DFT results

Co$_2$Se$_2$BrCl (space group No. 2)
functional: DFT (LDA)
remark: doubtful: it includes the strain energy of another functional's geometry
ΔE$_{mix}$ vs. C2/m CoSeBr and C2/m CoSeCl: 1.476 meV atom⁻¹